Simulation summary

mTASK gives KNiO6I in P312 (+2.4% strain applied along the [0001] axis) (remark: doubtful) a conduction-band effective mass of 3.72 m_e.